First-principles data

Q: What does harmonic transition-state theory on rev-vdW-DF2 give for O2* dissociation to 2 O* on Cp/Rh(211) at 1.7 Cp/nm² (1.78 nm² cell) (remark: this method missed its lab check on clean surfaces' barriers; it may split as it lands; the search may have missed a lower arrangement of the layer)?
A: The log10 of the forward rate coefficient in s⁻¹ at 200 °C is 11.1, the log10 of the forward rate coefficient in s⁻¹ at 300 °C is 11.5 and the log10 of the forward rate coefficient in s⁻¹ at 400 °C is 11.7.

Task: estimate the harmonic transition-state theory on r2SCAN+rVV10//rev-vdW-DF2 result for the reaction Ir(MeCp)* → Ir(cyclo[C(CH2)CHCHCHCH])* + H* on Ir(100) (remark: the same calculation in rev-vdW-DF2 missed its lab check on barriers; the barrier may be too low, as DFT didn't follow the whole path).
Answer: log10 of the forward rate coefficient in s⁻¹ at 200 °C 7.0, log10 of the forward rate coefficient in s⁻¹ at 300 °C 7.7 and log10 of the forward rate coefficient in s⁻¹ at 400 °C 8.2

Q: What does harmonic transition-state theory on RPBE//rev-vdW-DF2 give for the reaction MoCp2Cl2* → MoCpCl2* + (Cp)* on Mo(110) precovered with 6.8 Cl per nm² (1.75 nm² cell) (remark: an adsorbed state may be short-lived; the path may rise further; only an estimate, as no saddle converged; may be too fast, as any rise to the separated fragments isn't counted; the reactant is unbound in this method, so this means little)?
A: The log10 of the forward rate coefficient in s⁻¹ at 200 °C is -6.2, the log10 of the forward rate coefficient in s⁻¹ at 300 °C is -3.0 and the log10 of the forward rate coefficient in s⁻¹ at 400 °C is -0.7.